Calculated properties

Within DFT-PBEsol, BaGaBO4 (Pnma) is found to have a CBM effective mass of 0.43 m0. Within PBEsol+DMFT, FeCo4In5 (P4/mmm) is found to have a largest screened d-shell local moment in the paramagnetic phase of 1.782 μB, a maximum equal-time d-shell moment of 2.268 μB and a mass enhancement m*/m of 2.799. hexagonal NbAuMg (P6₃/mmc, #194) was studied in MS1, where its mean atomic volume equals 17.3 Å³ per atom. Within PET-OMat-S (machine-learned potential), tetragonal W₂RuPt (P4/mmm, #123) (at the lattice parameters of W₂RuNi) is found to have a Hill shear modulus of 201.3 GPa, an aggregate Young's modulus Y (VRH) of 519.0 GPa, a C11 of 553.4 GPa, a C12 of 356.8 GPa, a C13 of 299.2 GPa and a C33 of 673.2 GPa.